Computed values

MACE-MPA-0+D3(BJ) (machine-learned potential) gives HfSi2GeO8 in P2/m a lowest zone-center optical phonon frequency (negative if imaginary) of 134.7 cm-1.

PBE gives TiAgCu2 in Fm-3m a lowest zone-center optical phonon frequency (negative if imaginary) of 141.5 cm-1.

SevenNet-l3i5 (machine-learned potential) gives ordered PbZr0.5Ti0.5O3 in Pmm2 a lowest zone-center optical phonon frequency (negative if imaginary) of -26.25 cm-1.

PBE predicts that ScAlP2 in P3m1 (under 4 GPa) has a lowest zone-center optical phonon frequency (negative if imaginary) of 60.14 cm-1, a relative permittivity εr (electronic contribution, averaged over directions) of 8.883 and an orientationally averaged refractive index in the long-wavelength limit of 2.981.

rigid-ion Morse (force field) gives t-ZrO2 ((001) plane strained biaxially by -1.2%) (remark: doubtful) a lowest zone-center optical phonon frequency (negative if imaginary) of 460.5 cm-1.

PBE gives Rb2S3 in Cmc21 (on the lattice of Cs2S3) a lowest zone-center optical phonon frequency (negative if imaginary) of 26.48 cm-1.

r2SCAN predicts that ZrTiO4 in P2/c has a lowest zone-center optical phonon frequency (negative if imaginary) of 111.9 cm-1.

SevenNet-0 (machine-learned potential) predicts that RuTaNbO6 in C2/m has a lowest zone-center optical phonon frequency (negative if imaginary) of 11.81 cm-1.